Calculated properties

Q: What does r2SCAN+rVV10 give for the etch step (*Ge)SiH2Cl + H2O(g) → *GeH + SiH2Cl(OH)(g) (H2O breaking the last Si-Ge back bond) on Ge(111), with one H on each top Ge atom (1.25 nm² cell)?
A: The Si-O distance at the transition state (a bond that the reaction forms) is 1.80 Å, the Ge-H distance at the transition state (a bond that the reaction forms) is 2.27 Å, the scissile O–H bond length in the transition structure is 1.01 angstrom and the scissile Si–Ge bond length in the transition structure is 2.99 angstrom.

Q: What does r2SCAN+rVV10 give for the etch step (*NH)2(*O)Si(OH) + H2O(g) → (*NH)2Si(OH)2 + *OH (H2O breaking the Si-O back bond) on amorphous Si2N2O terminated with 1.7 NH2, 3.4 OH and 3.4 NH groups per nm² (Si site with initial bond lengths Si-O 1.62, 1.66 Å and Si-N 1.70, 1.73 Å, breaking the 1.66 Å bond, 1.18 nm² cell) (remark: one patch of a glass that a learned potential made; one site of one small amorphous model; the surface is metastable, as it has a lower form)?
A: The Si-O distance at the transition state (a bond that the reaction forms) is 1.85 Å, the O-H distance at the transition state (a bond that the reaction forms) is 1.12 Å, the scissile O–H bond length in the transition structure is 1.33 angstrom, the scissile Si–O bond length in the transition structure is 2.02 angstrom and the TS imag. freq. (lower limit) is 653 cm^-1.